Calculated properties

amorphous InGaZnO4 generated with a cooling rate of 3 K/ps, O atom (bonded to 1 Ga and 3 Zn; 2.92 Å from the defect) at interstitial H (charge +1; as a hydroxyl; nearest metals Ga at 2.5 Å, Zn at 2.7 Å, Zn at 2.7 Å, In at 2.8 Å and Zn at 2.8 Å) | DFT-r2SCAN (remark: not checked against measurements; a learned potential made the glass; without the cell's charged background, about 0.2 eV higher per unit of positive charge; with the core hole its sign may differ) | O 1s BE shift (initial state only) vs. mean O BE of the defect-free film -0.39 eV | O 1s binding energy shift in the initial-state approximation, relative to the same atom without the defect 0.01 eV
amorphous In-Ga-Zn oxide (In:Ga:Zn = 4:2:3), O atom (bonded to 2 In and 2 Zn; 2.76 Å from the defect) at an O vacancy holding one H (charge +1; as H on metal; the missing O was bonded to 2 In and 1 Ga; nearest metals Ga at 1.7 Å, In at 2.2 Å, In at 2.3 Å, Zn at 2.7 Å and Zn at 3.5 Å) | DFT-r2SCAN (remark: not checked against measurements; a learned potential made the glass; without the cell's charged background, about 0.2 eV higher per unit of positive charge; with the core hole its sign may differ) | O 1s BE shift (initial state only) vs. mean O BE of the defect-free film 0.20 eV | O 1s binding energy shift in the initial-state approximation, relative to the same atom without the defect 0.25 eV